DFT results

1. BiCu2O4 (bismuth copper oxide) (P2/m, #10): r2SCAN+U volume 14 Å³ per atom
2. In2BiTe (indium bismuth telluride) (P4/mmm, #123): r2SCAN+rVV10 volume 30 Å³ per atom
3. HfNbV3Mo intermetallic (R3m, #160): DFT-r2SCAN volume 16 Å³ per atom
4. Ca3LaGe4 (Pmm2): DFT-r2SCAN volume 25 Å³ per atom
5. ScGaS3 (scandium gallium sulfide) (P61, #169): DFT-r2SCAN volume 24 Å³ per atom
6. MgCd3Se4 (P-43m): r2SCAN+rVV10 volume 28 Å³ per atom
7. Zn2BeO3 (zinc beryllium oxide) (Cmc21, #36): HSE06+D3 volume 10 Å³ per atom
8. Sr3W5N12 (I4132): DFT-r2SCAN volume 14 Å³ per atom
9. Li5Nb5WO18 (lithium niobium tungsten oxide) (P3, #143): r2SCANh volume 11 Å³ per atom
10. Ge7Te8 (Fm-3m, #225): r2SCAN+rVV10 volume 27 Å³ per atom
11. MgGa2Te2 (magnesium gallium telluride) (I41/amd, #141): r2SCAN+rVV10 volume 30 Å³ per atom
12. Ba2CuO3 (Immm): r2SCANh volume 17 Å³ per atom